Computed values

Crystal & Symmetry & System & Functional & Remark & Result \\
\hline
adsorbed CF$_2$ on fluorinated bixbyite-phase In$_2$O$_3$(111) with an F density of 10.1 nm⁻² & - & intact molecule, surface coverage 0.56 nm^-2 & RPBE-D3//r2SCAN+rVV10 & not checked against measurements; electrons probably enter the slab's conduction band, so it's sensitive to the cell and method; a lower structure may have been missed; one of several forms of this termination & adsorption energy (negative if bound) -1.79 eV \\
a single Ti adatom on Pd(111) & - & - & RPBE & the same calculation in r2SCAN+rVV10 missed its lab check on metal adatoms; the program warned about an electronic state; the slab's magnetism may be an artefact & E$_{ads}$ (vs. isolated atom, negative = bound) -5.674 eV \\
HF$_2$⁻-mediated V–O bond scission in the V$_2$O$_5$ model cluster VO(OH)$_2$-OVO(OH)$_2$ in water & - & 3 additional explicit water molecules, 1 M etchant, pathway in which the metal first binds the incoming group & ωB97M-V/SMD//B3LYP-D4 & this method missed its lab check; includes the metal's uptake of water; the metal may hold too few waters; forms with a further bridge, which can be much lower, were left out & free energy of the V–O bond-breaking transition state TS4 relative to the isolated reactants at 25 °C 12.2 kJ/mol; Gibbs free energy of the product complex relative to the separated reactants at 25 °C -7.3 kJ/mol \\
SiCl$_4$ adsorbed on a CoSi$_2$(111) slab, Si-terminated and precovered with 3.4 Cp per nm² & - & simulation cell of 1.49 nm² in the surface plane & optB88-vdW//rev-vdW-DF2 & the same calculation in rev-vdW-DF2 missed its lab check on clean surfaces; the search may have missed a lower arrangement of the layer & adsorption energy E$_{ads}$ (negative = bound) -0.58 eV \\
the reaction SiH2Cl2* → SiHCl2* + H* on Si-terminated MnP-type RhSi(011) (axes b < a < c) precovered with 10.1 F per nm² & - & 1.58 nm² cell & RPBE//rev-vdW-DF2 & the layer has a lower arrangement that the search missed; the surface itself rearranges; counts from the reactant's rearranged layer; may include a further rebuilding of the surface; any barrier to entering the layer is left out & E$_{TS}$ − E(gas-phase reactant) 0.87 eV \\
a-SiO$_2$ with 4.1 surface OH sites per nm² & - & band of the Si-O stretch of OH bonded to Si (mixed with the motion of the slab's own bonds; one mode per cell) at the reacting site after the step O-H* + O-Hf(NEtMe)3* → (O)2Hf(NEtMe)2* + HNEtMe (earlier: Hf(NEtMe)4 binds at O-H and loses NEtMe as HNEtMe), lateral cell size 1.5 nm² & PBEsol & not checked against measurements; one small patch, and a learned potential made the glass; the product may have lower forms; less sure, as it couples to atoms that were held & out-of-plane IR intensity per cell 8.1 km/mol \\
hexagonal lanthanum(III) oxide & P-3m1, No. 164 & nearest-neighbor O$_\text{i}$–O$_\text{i}$ pair, charge -2, at a 6-fold site of O, C1 symmetry, local vibrational mode: the 4th highest of 6 & r²SCAN & may lie within the host's longitudinal optical band & kinetic-energy fraction of the mode on an O neighbour 2.65 Å from the defect's O (largest among 4 such O atoms) 0.20; kinetic-energy weight of the mode on the O neighbor 2.65 Å from the defect's O that ranks 2nd of 4 such atoms 0.14; fraction of the mode's kinetic energy on an O atom 2.66 Å from the defect O (larger fraction of 2 such atoms) 0.13; mode localization (kinetic energy fraction) on the defect's O atom closest to La 0.12; E$_{kin}$(atom)/E$_{kin}$(mode) for O at 2.66 Å from the defect O (smaller ratio of 2 such atoms) 0.07; kinetic-energy fraction of the mode on an O neighbour 2.65 Å from the defect's O (3rd largest among 4 such O atoms) 0.06 \\
the gas-phase dissociation Fe(CO)3(PH3) → Fe(CO)2(PH3) + CO & - & - & CCSD(T)//ωB97X-D3(BJ) & not checked against measurements; some of this molecule's thresholds have a large triples correction; a ground state's spin is unsure; spin-contaminated & bond dissociation energy at 0 K 1.65 eV \\
Hf at the Σ3 (110) twist grain boundary in bcc Mo & - & substituting on the most open Mo site, one solute atom per 0.84 nm² & r²SCAN & this method missed its lab check & segregation energy relative to a substitutional site in bulk Mo (negative = favorable segregation) 0.04 eV \\
subsurface interstitial O under the W(100) surface & - & 1.2 O atoms/nm², most stable site 2.15 to 4.3 Å deep & rev-vdW-DF2 & - & height of O relative to the top atomic plane of the clean surface -3.29 Å; closest oxygen–tungsten contact distance 1.95 Å; partial charge on O from Bader analysis -1.27 e \\
vacuum-separated Hf$_{0.5}$Zr$_{0.5}$O$_2$ (001) slab containing 6 cation layers and constructed from the monoclinic structure (space group P21/c) & - & planes alternating Hf and Zr, 2×1 in-plane supercell, unpassivated, 1 Ba substituting Hf plus 1 O vacancy per 53 Å² surface cell, dopants in the second cation layer from the lower-vacuum-level face of the undoped film & LDA on r2SCAN+rVV10 geometries & not checked against measurements & ΔE$_{sol}$ per Ba, B1 BaO → m-HfO$_2$ 0.147 eV per Ba; change in vacuum level difference upon doping (initially higher-E$_{vac}$ face minus initially lower-E$_{vac}$ face) 0.34 eV \\
gallium(III) nitride & - & nearest-neighbor F$_\text{i}$–Sn$_\text{Ga}$ pair, q = +1, S = 1/2, approximately C1 symmetry & DD-PBE0 on HSE06 geometries & - & net unpaired spin on all fluorine atoms combined 0.06 electrons; net unpaired spin on all gallium atoms combined -0.01 electrons; net unpaired spin on all nitrogen atoms combined 0.94 electrons; net unpaired spin on all tin atoms combined 0.00 electrons \\
2H-molybdenum(IV) telluride & - & W$_\text{i}$ center & r2SCAN+rVV10 with HSE06 band edges & a lower state may be missing; a further charge may be stable & minimum stable charge state -1 e \\
cadmium(II) telluride & F-43m, No. 216 & equitriaxial tensile stress state & r²SCAN & past the first instability in r2SCAN & strain energy at 12% mean linear strain 380.3 meV/atom; strain energy at 14% mean linear strain 485.3 meV/atom; strain energy at 16% mean linear strain 594.8 meV/atom; strain energy at 18% mean linear strain 706.9 meV/atom; strain energy at 20% mean linear strain 820.2 meV/atom \\
rearranged form of bare monoclinic HfO2(001), then modified (added HCl: 0.9 per nm²) & - & recoil ejection of Cl from the surface, kick along the outward normal to the Cl atom, which has 2 Cl-Hf bonds to the surface and lies 0.86 Å below the highest atom, 1.06 nm² cell at 0 K & RPBE on r2SCAN geometries & not checked against measurements & energy to remove a neutral Cl atom to infinity without relaxation 5.30 eV \\
wurtzite AlN & P63mc & Ga on Al's site next to a vacancy of N, charge -2, spin 1/2, about Cs symmetry, nucleus: Al with 4 N at 1.88 to 1.91 Å, 3.32 Å from the atom with the most spin, mean of 2 alike & HSE06 & the isotropic part lacks core polarization & ²⁷Al isotropic hyperfine coupling constant 15.5 MHz; ²⁷Al dipolar hyperfine coupling b (A$_∥$ = a$_{iso}$ + 2b) 1.05 MHz \\